Crystal	Case	Functional	Remark	Zn 2p3/2 binding energy (referenced to the vacuum level of the adsorbate-free surface, calibrated to one measured line) [eV]
clean (10-10) surface of wurtzite ZnO	surface Zn atom (bonded to 3 O, and to O of the adsorbate; level with the adsorbate-free surface's top heavy atom) beside the adsorbed product of the step AlMe2(OiPr) → AlMe(OiPr)* + Me*, surface coverage 0.75 nm⁻²	HSE06 ΔSCF on r2SCAN+rVV10 geometries	its lab check passed, but had no case like this; its calibration, in a metal, may not carry over; the product may have lower forms	1026.28